First-principles data

Q: What does r2SCAN give for Li on Mg's site next to a vacancy of O in MgO [Fm-3m] (charge -1) (remark: such values missed their lab check, which had only other elements; the frozen core may make Mg's shifts 10 to 20% too large)?
A: The initial-state Mg 2p binding-energy shift from the perfect crystal (mean over 4 atoms 2.3 Å from the defect's centre) is -0.39 eV, the initial-state Mg 2p binding-energy shift from the perfect crystal (one atom 3.1 Å from the defect's centre) is -0.42 eV, the initial-state Mg 2p binding-energy shift from the perfect crystal (one atom 3.2 Å from the defect's centre) is -0.42 eV, the initial-state Mg 2p binding-energy shift from the perfect crystal (mean over 4 atoms 3.7 Å from the defect's centre) is -0.41 eV and the initial-state Mg 2p binding-energy shift from the perfect crystal (mean over 3 atoms 4.3 Å from the defect's centre) is -0.43 eV.